First-principles data

formula, space group, method, "finite-temperature volume V at room temperature (MLIP, vibrations included) [Å³ per atom]"
HfW₄C₅, R3̄m, "a learned potential, at 300 K with vibrations, on a structure that the potential relaxed and DFT didn't", 10.66
Hf2ZrO6, P42/mnm, "a learned potential, at 300 K with vibrations, on a structure that the potential relaxed and DFT didn't", 12.64
Hf₂GaSb₃, P4̄m2, "a learned potential, at 300 K with vibrations, on a structure that the potential relaxed and DFT didn't", 22.00